Simulation summary

bare RuAl(110), surface Ru atom (bonded to H, 6 Al and 4 Ru; level with the adsorbate-free surface's top heavy atom; one of 4 alike) beside reacted Si2H6 (split into 2 × SiH (on Ru) and 4 × H (on Ru)), coverage 1.00 per nm²
functional: r2SCAN ΔSCF on r2SCAN+rVV10 geometries
remark: its lab check passed, but had no case like this; other products may be lower
ΔE<sub>B</sub>(Ru 3d5/2) relative to the substrate line: -0.04 eV
initial-state component of the Ru 3d5/2 binding energy shift with respect to the substrate line: 0.07 eV
final-state (screening) contribution to the Ru 3d5/2 binding energy shift from the substrate line: -0.11 eV